Calculated properties

formula & system & theory & remark & Fermi contact term of the ¹H hyperfine interaction [MHz] & A$_{min}$(¹H) (hyperfine principal value of smallest magnitude) [MHz] & A$_{mid}$(¹H) (hyperfine principal value of intermediate magnitude) [MHz] & principal hyperfine parameter A$_{ii}$ of ¹H (largest in magnitude) [MHz] \\
\hline
amorphous indium gallium zinc oxide with an atomic ratio of In:Ga:Zn = 5:1:6 & H atom (neighbours In at 1.78 Å (which has 4 O); nearest O at 2.45 and 2.47 Å) at an O vacancy with one H 2.7 Å away (charge 0; as H on metal; the missing O was bonded to 2 In and 2 Zn; the metals nearest to the vacant site are In at 2.0 Å, Zn at 2.0 Å, In at 2.2 Å, Zn at 2.7 Å and Ga at 3.6 Å) & r2SCAN & not checked against measurements; a learned potential made the glass; this form is never the stable one in HSE06 & 69.9 & 68.7 & 69.0 & 71.9 \\